Computed values

Formula & Symmetry & Case & Method & Remark & Result \\
\hline
surface reaction CH$_3$C(C)C(C)CH$_2$(ads) + O(ads) → CH$_2$C(C)C(C)CH$_2$(ads) + OH(ads) on Ru(10$\bar{1}$5) & - & - & rev-vdW-DF2 & not checked against measurements & reaction energy (each species adsorbed separately) 0.24 eV \\
diamond-cubic germanium & Fd$\bar{3}$m & gold at a substitutional site (Au$_\text{Ge}$), μ$_{tot}$(q = 0) = 1 μB, μ$_{tot}$(q = -1) = 0 μB & HSE & the spin is unsure; such barriers missed their lab check, and real ones can be far lower & Marcus capture barrier (electron capture at charge 0) 1.04 eV \\
rock-salt YS & Fm-3m & - & LAK & not checked against measurements & product ρλ of resistivity and mean free path (constant mean free path) 9.99 ×10⁻¹⁶ Ω m² \\
otherwise clean Si(001)-(2×1) with the first atom dimerised to one As atom & - & reaction H* + H* → H2(g) (recombinative desorption) at neighbouring atoms of two dimers in one row (Si-H and Si-H), 2.36 nm² slab cell & r2SCAN+rVV10 & a bare dimer is flat rather than buckled in some state & H-H distance at the transition state (a bond that the reaction forms) 0.80 Å; Si-H distance at the transition state (a bond that the reaction breaks, shorter of two) 2.25 Å; Si-H distance at the transition state (a bond that the reaction breaks, longer of two) 2.28 Å; lower bound on the transition state's imaginary frequency 228 cm-1 \\
loss of F⁻ from AlFI on gas-phase electron attachment to leave neutral AlI & - & - & r2SCAN-D4//ωB97X-D3(BJ) & not checked against measurements & thermochemical threshold energy at 0 K 1.68 eV \\
gas-phase reaction Ru(C2H5)Cp(CO)2 + SiH(NH2)3 → RuH(C2H5)(CO)2 + Si(NH2)3(cyclo[CHCHCHCHCH]) & - & second reactant: a molecular model of a hydride on nitride; surface modeled: silicon nitride & ωB97M-V//ωB97X-D3(BJ) & another of the model's groups binds in the highest saddle, which may lie too low & Eckart tunneling factor at the highest transition state (100 °C) 1; Eckart tunneling factor at the highest transition state (200 °C) 1; Eckart tunneling factor at the highest transition state (300 °C) 1; Eckart tunneling factor at the highest transition state (400 °C) 1 \\
decomposition of surface-bound MoO(CH$_2$CHCHCH$_2$) to surface-bound Mo(CH$_2$CHCHCH$_2$) and oxygen adatom on Mo(110) & - & - & harmonic transition-state theory on rev-vdW-DF2 & this method missed its lab check on barriers; no saddle was found on the path & log10 of the backward rate constant in s⁻¹ (300 °C, per site at unit coverages) 7.1 \\
hydroxylated ($\bar{1}$11) surface of monoclinic HfO$_2$ with 2.3 terminal OH/nm² and 2.3 bridging OH/nm² & - & band of the torsion of OH bonded to Hf (mixed with the Hf-O stretch of OH bonded to Hf; 4 modes per cell) at the reacting site before the step O-H* + HfI4 → O-HfI3* + HI, lateral cell size 1.3 nm² & r2SCAN+rVV10 & such values missed their lab check in r2SCAN+rVV10; less sure, as it couples to atoms that were held & harmonic wavenumber (intensity-weighted mean) 536 cm-1; harmonic wavenumber with D in place of H 446 cm-1 \\
amorphous Si$_3$N$_4$ surface with 4.3 NH$_2$ nm⁻² and 4.3 NH nm⁻² & - & reaction N-H* + AsH3 → N-AsH2* + H2, surface cell area 1.16 nm², p = 10 Pa & transition-state theory on ωB97M-V//r2SCAN+rVV10 & r2SCAN+rVV10 missed its lab check on sticking probabilities; its edge-sharing tetrahedra may be unusually reactive; one patch of a glass that a learned potential made; the saddle covers only part of the step; the slab has a lower form & log10 of the net rate per site in s⁻¹, ignoring competing reactions (150 °C) -24.6; log10 of the net rate per site in s⁻¹, ignoring competing reactions (250 °C) -19.8; log10 of the net rate per site in s⁻¹, ignoring competing reactions (350 °C) -16.6; log10 of the net rate per site in s⁻¹, ignoring competing reactions (450 °C) -14.2 \\
aqueous cleavage of the Si-Si bond of Si(NH2)3-SiH3 (a cluster model of silicon-rich nitride) by HF & - & microsolvated by 3 extra waters, 1 mol/L etchant, associative route & ωB97M-V/C-PCM//B3LYP-D4 & this method missed its lab check & Gibbs energy of the third intermediate relative to the separated reactants (adduct, 25 °C) -48.2 kJ/mol; Gibbs energy of the fourth transition state relative to the separated reactants (Si-F forms, 25 °C) -8.0 kJ/mol; Gibbs energy of the fourth intermediate relative to the separated reactants (adduct, 25 °C) -44.3 kJ/mol; Gibbs energy of the fifth transition state relative to the separated reactants (Si-Si breaks, 25 °C) -9.1 kJ/mol; Gibbs energy of the fifth intermediate relative to the separated reactants (with the bond broken and a new group on the center, 25 °C) -56.6 kJ/mol; Gibbs energy of the sixth transition state relative to the separated reactants (H transfer, 25 °C) -49.8 kJ/mol \\
wurtzite-type AlN with scandium substituted on 41.7% of the cation sites & - & 0 GPa, Al$_{28}$Sc$_{20}$N$_{48}$ quasirandom supercell, single configuration, one polar domain & r2SCAN+rVV10 & uncertain, as one strain is very soft; functionals disagree widely & piezoelectric constant d33 41.0 pm/V \\
hydrogenated amorphous silicon carbide (a-SiC:H, 42 at.% H, Si$_{40}$C$_{44}$H$_{60}$ cell) & - & one triplet O2 molecule, static geometry at the minimum-energy site of one simulation cell, centre 2.24 Å from the closest atom of the guest-free glass, closest contact O···H = 2.42 Å & r2SCAN+rVV10 & the glass is a bond-switching model; the search can miss sites where the gas takes an electron or reacts & harmonic wavenumber of the guest with the glass held still (highest mode) 1580 cm-1; harmonic wavenumber of the guest with the glass held still (2nd highest mode) 160 cm-1; harmonic wavenumber of the guest with the glass held still (3rd highest mode) 130 cm-1; harmonic wavenumber of the guest with the glass held still (4th highest mode) 100 cm-1; harmonic wavenumber of the guest with the glass held still (5th highest mode) 80 cm-1; harmonic wavenumber of the guest with the glass held still (6th highest mode) 40 cm-1 \\
reaction CuCl* → Cu* + Cl* on Al-terminated θ-CuAl2(001) precovered with 3.4 CH3CH(CH2)CH3 per nm² & - & simulation cell of 1.46 nm² in the surface plane & rev-vdW-DF2 & this method puts whole depositions too far uphill; the surface itself rearranges & reaction energy (each species adsorbed separately) -0.64 eV \\
MeSO3H adsorbed on hydroxylated monoclinic ZrO2(-111), with 4.5 bridging OH per nm² & - & undissociated, 0.75 molecules/nm² & rev-vdW-DF2//r2SCAN+rVV10 & not checked against measurements; at best metastable, as a reacted form is lower in r2SCAN+rVV10; a bond of the surface opens & adsorption energy (negative if bound) -1.13 eV \\
aqueous-phase hydrolytic Si–F bond scission facilitated by HF in the Si(SiH$_3$)$_3$–F cluster representing a halogen-etched Si surface & - & microsolvated by 3 extra waters, 1 mol/L etchant, associative route & r2SCAN-D4/SMD//B3LYP-D4 & this method missed its lab check; no saddle was found, so a constrained structure stands in for it & Gibbs energy of the first transition state relative to the separated reactants (Si-O forms, 25 °C) 68.5 kJ/mol \\
Cs$_7$O & P$\bar{6}$m2 & r2SCAN-relaxed structure & PBEsol + Boltzmann transport with a constant mean free path & the same calculation in r2SCAN missed its lab check & ordinary weak-field Hall coefficient at 295 K (negative if electron-like) (field along a) -16.2 ×10⁻¹⁰ m³/C; ordinary weak-field Hall coefficient at 295 K (negative if electron-like) (field along c) -12.9 ×10⁻¹⁰ m³/C; ordinary weak-field Hall coefficient at 295 K (negative if electron-like) (averaged over directions) -15.1 ×10⁻¹⁰ m³/C \\
amorphous InZnO_x (In/Zn = 1/5) & - & O atom (bonded to 4 Zn; 3.08 Å from the defect) at an O vacancy (charge +2; the missing O was bonded to 4 Zn; nearest metals Zn at 1.7 Å, Zn at 2.1 Å, Zn at 2.9 Å, Zn at 2.9 Å and Zn at 3.0 Å) & LAK on r2SCAN geometries & such values missed their lab check; a learned potential made the glass & quadrupole coupling C_Q of ¹⁷O 2.83 MHz \\
alpha-quartz silicon dioxide & - & vacancy–phosphorus defect pair (V$_\text{O}$–P$_\text{Si}$), charge +1, C1 symmetry, local vibrational mode: the only one, mainly a stretch of O-P, in a phonon gap & PBEsol at r2SCAN's lattice & its lab check passed, but had no case like this & harmonic wavenumber 992 cm-1 \\
Ni(C$_2$H$_5$)Cl + H → NiCl + C$_2$H$_6$ reaction with all species adsorbed on Al/Ni-terminated NiAl(110) & - & - & RPBE//rev-vdW-DF2 & this method puts whole depositions too far uphill & reaction energy (each species adsorbed separately) -0.57 eV \\
gaseous Mo(EtCp)⁺ & - & triplet, rearranged, cation of: (ethylcyclopentadienyl)molybdenum & PBE0-D3(BJ)//ωB97X-D3(BJ) & - & electronic energy of the quintet relative to the triplet 0.18 eV \\
an isolated pair of neutral Ne and Cd atoms & - & lowest electronic state found, head-on collision, by centre-of-mass energy & scalar-relativistic LDA & not checked against measurements & distance of closest approach (at 1 eV) 2.038 Å; distance of closest approach (at 3 eV) 1.761 Å; distance of closest approach (at 10 eV) 1.475 Å; distance of closest approach (at 30 eV) 1.229 Å; distance of closest approach (at 100 eV) 0.958 Å; distance of closest approach (at 300 eV) 0.711 Å \\
gas-phase reaction AgCl(N2) → AgCl + N2 & - & - & r2SCAN-D4//PBE0-D3(BJ) & not checked against measurements & bond dissociation enthalpy at 298 K 67.4 kJ/mol \\
amorphous InGaZnO4 of low density (5.24 g/cm³) & - & O atom (neighbours Zn at 1.82 Å (which has 3 O), Ga at 1.88 Å (4 O), Zn at 1.90 Å (4 O); 2.99 Å from the defect) at an O vacancy (charge 0; the missing O was bonded to 2 Ga and 1 Zn; nearest metals Ga at 1.6 Å, Ga at 1.7 Å, Zn at 2.6 Å, Ga at 3.3 Å and Zn at 3.5 Å) & HSE06 ΔSCF on r2SCAN geometries & not checked against measurements; a learned potential made the glass & core-level O 1s binding-energy shift (relative to its element's mean in the defect-free film) 0.51 eV \\
La-doped tetragonal (P42/nmc) ZrO$_2$ with La on 6.25% of cation sites and compensating vacancies on 1.56% of O sites & - & cell and ions relaxed to zero stress, single Zr$_{30}$La$_2$O$_{63}$ SQS cell & HSE & the same calculation in r2SCAN+rVV10 missed its lab check; the tetragonal cell is distorted, and is tetragonal only on average & mean static permittivity (at fixed strain) 64.2; lowest principal static permittivity (at fixed strain) 21.0; middle principal static permittivity (at fixed strain) 60.0; highest principal static permittivity (at fixed strain) 111.7 \\